When BiSbSeTe2 (Cm) is calculated with r2SCANh, the calculated widest gap near the Fermi level is 0.615 eV and the calculated gap between filled and empty levels is 0.615 eV.
When W6C5 (C2/m) is calculated with DFT (PBEsol) (remark: without LO-TO splitting), the highest zone-center phonon is 732 cm-1.
We ran revPBE on a neutral Re vacancy in Li2IrReO6 (R-3) (40-atom cell) and found that its net spin moment of the cell is 5 μB and its largest spin moment on one atom is 0.717 μB.
As measured, Pb3As2O8 (phase not stated) has a formation enthalpy of -1780.2 kJ/mol (single crystal, 298.15 K). When Pb3As2O8 (C2) is calculated with DFT (PBEsol), the formation energy is -1.36 eV/atom.
We ran DFT (PBE) on the InAl2N3(11-20) surface (P3m1) (8.1 Å film) and found that its surface energy is 1.50 J/m2.
We ran DFT (PBEsol) on a (0001) film of Co (cobalt) (about 8 Å thick, with Ir for the outermost Co) and found that its calculated band gap is 0.00 eV.
When a (001) film of RhCo (about 8 Å thick ({10-11} on the underlying hexagonal axes), with Ni for the outermost Co) is calculated with DFT (PBEsol), the calculated band gap is 0.00 eV.
We ran PBE+D3(BJ) on SnSb2Se2Te2 (R3m) and found that its lattice constant a is 4.202 Å, its lattice constant c is 39.63 Å, its density is 6.375 g/cm³, its mean distance to the nearest neighbour is 2.935 Å and its mean spacing of the layers is 13.21 Å.
We ran DFT (PBE) on a sheet of ZnHgTi2O4Cl4 (remark: doubtful: the cell and its end members may not have kept one structure) and found that its energy of mixing from ZnTiO2Cl2 and HgTiO2Cl2 as such sheets is 4.992 meV/atom.
We ran DFT (r2SCAN) on FeAlF5 (Immm) and found that its largest spin moment on one atom is 3.626 μB.
We ran DFT (PBE) on the ordered Ga0.25Al0.75N(010) surface (Cm) (6.3 Å film) (remark: doubtful: it includes the strain energy of another functional's geometry) and found that its surface energy is 2.10 J/m2.
We ran DFT (PBEsol) on the NiPt(10-10) surface (R-3m) (4.6 Å film) and found that its density of states within about 0.2 eV of the Fermi level is 1.796 states/eV per atom, its spin polarisation near the Fermi level is -56.06 % and its largest spin moment on one atom is 0.886 μB.
When TiMoAl6 (C2/m) is calculated with r2SCAN+D3(BJ)-ATM, the calculated band gap is 0.00 eV.
We ran PBE+D3(BJ) on TaWS3Te (P3m1) and found that its bulk modulus is 61 GPa.
When CdPdO2 (Pmna) is calculated with DFT (PBE), the bulk modulus is 125 GPa.
We ran DFT (LDA) on the CuGaSSe(010) surface (Cc) (11.7 Å film) and found that its ionization potential is 5.34 eV.